Computed values

Crystal	Symmetry	System	Method	Result	experiment
ScAl35N36	P3m1	-	GW (G0W0@r²SCAN)	calculated band gap 6.28 eV	-
TaIn<sub>2</sub>O<sub>5</sub>	P-1	-	DFT (r2SCAN)	formation energy -2.31 eV per atom	-
SiO2	I-42d	-	hybrid DFT (HSE06)	calculated band gap 7.74 eV	SiO2 (phase not stated): band gap 9.0 eV (indirect)
VPt2Sb3	P1	-	r²SCAN+rVV10	formation energy -0.42 eV per atom	-
Mn2HgGa	P4/mmm	(110) surface	DFT (r2SCAN)	work function 4.31 eV	-
LiPtSb	P63/mmc	-	a learned potential	height above the crystal of the lowest other structure that a search finds, as a learned potential, and not DFT, relaxes both -56 meV per atom	-
GaFeMn<sub>2</sub>	P4/mmm	-	DFT (r2SCAN)	volume 13.3 Å³ per atom	-
Sr5Ga3TiTa3O18	P3	-	DFT (r2SCAN)	formation energy -2.99 eV per atom	-